First-principles data

r2SCAN with HSE06 band edges gives the point defect In_Sr in double perovskite Sr2InTaO6 a transition level above valence band (+1/-1) of 3.45 eV and a transition level below conduction band (+1/-1) of 2.39 eV.